First-principles data

[GAM] reidite (ZrSiO4): computed widest gap near the Fermi level = 4.210 eV, computed gap between filled and empty levels = 4.210 eV; vs measured: ZrSiO4 (body-centred tetragonal, I41/amd): band gap 6.5 eV (approximate)
[HISS+SOC] RhSrO6I (11-20) surface in P312, 5.2 Å slab: electron affinity = 4.10 eV